With DFT-PBEsol, we obtain for Cl on P's site in zinc-blende GaP in F-43m (charge +2) a d_Cl–Ga (4 nearest Ga) of 2.65 Å and a force constant k of the Cl–Ga stretch (4 nearest Ga atoms) of -0.1 eV/Å².
Calculations on As-site Cl (ClAs) in AsGa (charge +2) with hybrid DFT (HSE06) yield a d_Cl–Ga (4 nearest Ga) of 2.73 Å.